First-principles data

With r²SCAN+rVV10, we obtain for the reconstructed (101) surface of α-cristobalite SiO$_2$ with NH$_2$, with 2.5 HCl per nm² adsorbed (1.63 nm² cell) (remark: the surface is metastable, as it has a lower form) a number of broken back bonds in the cell of 0.
Calculations on the Ru(10$\bar{1}$0) surface carrying 8.7 adsorbed sulfur atoms per nm², with no termination before adsorption (0.92 nm² cell) with r²SCAN+rVV10 (remark: r2SCAN+rVV10's magnetism here may be an artefact) yield a number of broken back bonds in the cell of 0.
Calculations on hexagonal La$_2$O$_3$(0001), initially bare, with 3.3 O per nm² each replaced by 2 Br (1.20 nm² cell) with r²SCAN+rVV10 (remark: a rebuilt layer, which a real surface needn't reach) yield a number of broken back bonds in the cell of 22.
Calculations on InP(110) slab, initially bare, with Br surface coverage of 1.4 atoms per square nanometre (1.47 nm² cell) with r²SCAN+rVV10 yield a number of broken back bonds in the cell of 0.
Calculations on initially bare MgO(100) in which 5.7 O per nm² have been substituted by S (1.41 nm² cell) with r²SCAN+rVV10 (remark: a rebuilt layer, which a real surface needn't reach) yield a number of broken back bonds in the cell of 5.
Calculations on initially bare ZrN(100), after replacing 2.4 N per nm² by 2 O each (0.84 nm² cell) with r²SCAN+rVV10 (remark: a rebuilt layer, which a real surface needn't reach) yield a number of broken back bonds in the cell of 2.